Formula, System, Method, Remark, "Gibbs energy of reaction ΔrG (25 °C, all partial pressures 1 bar) [eV]", "Gibbs energy of reaction ΔrG (400 °C, all partial pressures 1 bar) [eV]", "Gibbs energy of reaction ΔrG (900 °C, all partial pressures 1 bar) [eV]"
amorphous hydrogenated silicon carbonitride (a-SiCN:H) containing 39 at.% hydrogen (Si36N22C28H54 model), "reaction Si-N + H2 → Si-H + H-N of one molecule with one Si-N bond, one representative bond, length 1.78 Å, reacting Si center with 3 N and 1 C neighbors, departing N with 3 Si at 120° and 125° relative to the bond", r2SCAN+rVV10, this method missed its lab check on reaction energies; the glass is a bond-switching model, 1.63, 2.14, 2.84